{"formula": "Ni2AgCuSn4", "sg": "P-3m1", "xc": "DFT-r2SCAN", "bulk modulus K [GPa]": 99}
{"formula": "LaScO3", "sg": "Imma", "case": "on the lattice of LaYO3", "xc": "DFT-r2SCAN", "bulk modulus K [GPa]": 81}
{"formula": "LiAgWO4", "sg": "I-4", "xc": "MACE-MPA-0 (machine-learned potential)", "bulk modulus K [GPa]": 34}
{"formula": "YGaBr6", "sg": "Fm-3m", "xc": "DFT (LDA)", "bulk modulus K [GPa]": 38}
{"formula": "CuGa2SbSe2", "sg": "I-4m2", "xc": "PET-MAD-S 1.6 (machine-learned potential)", "bulk modulus K [GPa]": 57}
{"formula": "LaFe2C2", "sg": "I4/mmm", "xc": "DFT-r2SCAN", "bulk modulus K [GPa]": 164}
{"formula": "Hf4Cu3", "sg": "I4/mmm", "xc": "PET-OMAD-S (machine-learned potential)", "bulk modulus K [GPa]": 119}
{"formula": "SrMg5", "sg": "P6/mmm", "xc": "DFT-HSE06", "bulk modulus K [GPa]": 30}
{"formula": "ordered Ir2Mg0.5Zn0.5Hf", "sg": "I4/mmm", "xc": "PET-MAD-S 1.6 (machine-learned potential)", "bulk modulus K [GPa]": 192}
{"formula": "CsBiSSe", "sg": "R3m", "xc": "PET-OMat-S (machine-learned potential)", "bulk modulus K [GPa]": 33}
{"formula": "BaPbGe2O6", "sg": "Fm-3m", "case": "on the lattice of SrPbGe2O6", "xc": "MACE-MPA-0 (machine-learned potential)", "bulk modulus K [GPa]": 198}
{"formula": "La2TaPt4Si3", "sg": "P-4m2", "case": "on the lattice of Ca2TaPt4Si3", "xc": "PET-OMat-S (machine-learned potential)", "bulk modulus K [GPa]": 172}